DFT results

Within r2SCAN, La2NiPt3Al4 in P-4m2 is found to have a number of electrons in occupied 5d states per La atom of 2.1, a band center ε_5d − EF of occupied La states of -2.64 eV, a number of electrons in occupied 4f states per La atom of 0.2, a band center ε_4f − EF of occupied La states of -2.09 eV, a number of electrons in occupied 3d states per Ni atom of 8.9 and a band center ε_3d − EF of occupied Ni states of -1.80 eV.
Within r2SCAN+rVV10, NH4VO2(HPO4) in Pca2_1, orthorhombic is found to have a number of electrons in occupied 3p states per P atom of 1.1, a band center ε_3p − E_VBM of occupied P states of -4.92 eV, a number of electrons in occupied 2p states per O atom of 4.9 and a band center ε_2p − E_VBM of occupied O states of -2.39 eV.
Within r2SCAN+rVV10, Pb3EuI8 in R-3m, rhombohedral is found to have a number of electrons in occupied 5p states per I atom of 5.3 and a band center ε_5p − E_VBM of occupied I states of -3.71 eV.
Within r2SCAN+rVV10, Rb2TeSe4 in C2/m, monoclinic is found to have a number of electrons in occupied 4p states per Rb atom of 6.0, a band center ε_4p − E_VBM of occupied Rb states of -10.89 eV, a number of electrons in occupied 5s states per Te atom of 1.9, a band center ε_5s − E_VBM of occupied Te states of -10.72 eV, a number of electrons in occupied 5p states per Te atom of 3.8 and a band center ε_5p − E_VBM of occupied Te states of -2.77 eV.
Within r2SCAN, Ca2Cu2Zn in Immm is found to have a number of electrons in occupied 3d states per Cu atom of 9.8, a band center ε_3d − EF of occupied Cu states of -3.07 eV, a number of electrons in occupied 3d states per Zn atom of 10 and a band center ε_3d − EF of occupied Zn states of -7.28 eV.
Within r2SCAN+rVV10, Ca2Y3Se6 in C2/m is found to have a number of electrons in occupied 4d states per Y atom of 1.9, a number of electrons in occupied 4p states per Se atom of 4.9 and a band center ε_4p − EF of occupied Se states of -4.25 eV.
Within r2SCAN, Na2TcH9 in P-62m, hexagonal is found to have a number of electrons in occupied 4d states per Tc atom of 6.2, a band center ε_4d − E_VBM of occupied Tc states of -1.72 eV, a number of electrons in occupied 1s states per H atom of 1.2 and a band center ε_1s − E_VBM of occupied H states of -1.74 eV.
Ti6VMn2 in C2/m, monoclinic was studied in r2SCAN, where its number of electrons in occupied 3d states per Ti atom equals 3.0, its band center ε_3d − EF of occupied Ti states equals -1.43 eV, its number of electrons in occupied 3d states per V atom equals 4.0, its band center ε_3d − EF of occupied V states equals -1.67 eV, its number of electrons in occupied 3d states per Mn atom equals 5.8 and its band center ε_3d − EF of occupied Mn states equals -2.54 eV.
Within r2SCAN, Cs4Au3As in Pmm2 is found to have a number of electrons in occupied 4p states per As atom of 4.4 and a band center ε_4p − EF of occupied As states of -1.63 eV.
Within r2SCAN, La2Ag4Zn3 in Fmmm, orthorhombic is found to have a number of electrons in occupied 3d states per Zn atom of 10 and a band center ε_3d − EF of occupied Zn states of -7.32 eV.
Within r2SCAN, SmRuGe in Pnma, orthorhombic is found to have a number of electrons in occupied 5d states per Sm atom of 2.2, a band center ε_5d − EF of occupied Sm states of -2.21 eV, a number of electrons in occupied 4d states per Ru atom of 7.4, a band center ε_4d − EF of occupied Ru states of -2.00 eV, a number of electrons in occupied 4s states per Ge atom of 1.3 and a band center ε_4s − EF of occupied Ge states of -8.95 eV.
Within r2SCAN, SmCu4Al8 in I4/mmm, tetragonal is found to have a number of electrons in occupied 5d states per Sm atom of 2.7, a band center ε_5d − EF of occupied Sm states of -2.85 eV, a number of electrons in occupied 3d states per Cu atom of 9.7, a band center ε_3d − EF of occupied Cu states of -4.36 eV, a number of electrons in occupied 3p states per Al atom of 2.3 and a band center ε_3p − EF of occupied Al states of -4.38 eV.
NiTa4S8 in P6_3/mmc, hexagonal was studied in r2SCAN, where its number of electrons in occupied 3d states per Ni atom equals 8.5, its band center ε_3d − EF of occupied Ni states equals -2.92 eV, its number of electrons in occupied 5d states per Ta atom equals 3.9, its number of electrons in occupied 3p states per S atom equals 4.5 and its band center ε_3p − EF of occupied S states equals -3.94 eV.
Within r2SCAN, Mg4Pt2AlSi in P-6m2, hexagonal is found to have a number of electrons in occupied 5d states per Pt atom of 9.2, a band center ε_5d − EF of occupied Pt states of -4.34 eV, a number of electrons in occupied 3p states per Al atom of 3.0, a band center ε_3p − EF of occupied Al states of -3.25 eV, a number of electrons in occupied 3p states per Si atom of 3.6 and a band center ε_3p − EF of occupied Si states of -3.77 eV.
Y2IrAl8 in P4/mmm, tetragonal was studied in r2SCAN, where its number of electrons in occupied 4d states per Y atom equals 2.7, its band center ε_4d − EF of occupied Y states equals -2.58 eV, its number of electrons in occupied 5d states per Ir atom equals 8.2, its band center ε_5d − EF of occupied Ir states equals -3.78 eV, its number of electrons in occupied 3p states per Al atom equals 2.0 and its band center ε_3p − EF of occupied Al states equals -3.46 eV.
C15H11NO3 in P-1 was studied in r2SCAN+rVV10, where its number of electrons in occupied 2p states per N atom equals 3.1 and its band center ε_2p − E_VBM of occupied N states equals -4.97 eV.